DFT results

Crystal; Symmetry; System; observed; Method; Remark; Result
RbGaGe (rubidium gallium germanide); P6₃/mmc; lattice fixed to that of KGaGe; -; hybrid DFT (HSE06); -; calculated minimum vertical band gap 0.992 eV
C₂PbSi₅; Cm; -; -; DFT (LDA); doubtful: it includes the strain energy of another functional's geometry; ΔHf 0.4 eV atom⁻¹
ordered SrZn₁.₅Hg₀.₅Al₂; Amm2; -; -; PET-OMAD-S (machine-learned potential); -; "polycrystalline transverse sound velocity 2.461 km s⁻¹; Debye characteristic temperature from elastic data 296.9 K"
ordered Ge₀.₂₅Si₀.₇₅; P3m1; under 8 GPa; Ge0.25Si0.75 (alloy, amorphous): thermal conductivity = 0.76 W/(m K) (298 K, sputtered film, out-of-plane), thermal conductivity = 0.76 W/(m K) (film, differential 3-omega); DFT (r2SCAN); doubtful: two programs disagree under PBEsol; "orientation-averaged phonon thermal conductivity at 300 K 82.58 W/(m K); κph(300 K) perpendicular to the c axis 93.90 W/(m K); lattice thermal conductivity in the c direction at 300 K 59.94 W/(m K); average κL at 300 K (isotopically pure) 94.06 W/(m K)"